DFT results

## Cr<sub>3</sub>Cu (Cmmm)
HSE06 hybrid DFT results
density of states within about 0.2 eV of the Fermi level: 0.563 states/eV per atom
mean Fermi velocity: 4.951 10⁵ m/s

## Mg2Sn2S3Se (R-3m)
WC results
density of states within about 0.2 eV of the Fermi level: 0.050 states/eV per atom

## Zr<sub>3</sub>PdNi<sub>3</sub>Bi<sub>4</sub> (Pm)
DFT (PBEsol) results
density of states within about 0.4 eV of the Fermi level: 0.540 states/eV per atom

## ScMn<sub>6</sub>Al<sub>2</sub>Ge<sub>4</sub> (P-6m2), ferromagnetic
r2SCAN meta-GGA results
density of states within about 0.4 eV of the Fermi level: 0.548 states/eV per atom
spin polarisation near the Fermi level: -19.94 %
largest spin moment on one atom: 2.451 μB